DFT results

Q: What does GGA-PBEsol give for Hf3GeO8 [#47]?
A: The formation energy is -3.1 eV per atom.

Task: estimate the LDA (VWN) result for AgAsSe2 [R-3m].
Answer: mean Fermi velocity 5.329 10⁵ m/s

Q: What does GGA-PBEsol give for TaNb2VC2 [#8] (ε_[100] = +3.6%, uniaxial)?
A: The density of states within about 0.2 eV of the Fermi level is 0.435 states/eV per atom.

Task: estimate the HSE06@PBE result for Cs2Pt3S2Se2 [#42] (ε_[100] = +1.5%, uniaxial).
Answer: theoretical smallest direct gap 2.509 eV

Task: estimate the PET-MAD-S 1.6 (machine-learned potential) result for hcp La [P63/mmc] (+2.4% uniaxial strain along [11-20]) (remark: doubtful: it relaxed to a cell whose proportions differ from the given one's by over 8%).
Answer: energy relative to the unstrained cell 2.562 meV/atom and uniaxial stress, positive in tension 0.901 GPa

Q: What does r²SCAN give for TaNbW2S8 [#25]?
A: The density of states within about 0.4 eV of the Fermi level is 0.331 states/eV per atom.

Q: What does rev-vdW-DF2 give for MgGe2SnTe5 [#156]?
A: The density of states within about 0.2 eV of the Fermi level is 0.625 states/eV per atom.

Task: estimate the MACE-MPA-0 (machine-learned potential) result for WO3 [#63] (+1.5% [001]/[100] shear strain) (remark: without LO-TO splitting).
Answer: highest zone-center phonon frequency 867 cm⁻¹